DFT results

r2SCAN ΔSCF on r2SCAN+rVV10 geometries run on fluorinated monoclinic HfO2(001), with 7.6 bridging F per nm², O atom (bonded to C, and to Hf of the surface; one of 2 alike) of intact adsorbed Mo(CO)6, coverage 0.95 per nm² (remark: its lab check passed, but had no case like this; one of several forms of this termination; the surface is metastable, as it has a lower form) finished: O 1s BE (vs. E_vac of the adsorbate-free surface, one-point calibration to experiment) = 539.90 eV, XPS chemical shift of O 1s from the substrate component = 3.46 eV, O 1s initial-state shift vs. the substrate line = 2.86 eV, ΔBE_final(O 1s) vs. substrate peak = 0.60 eV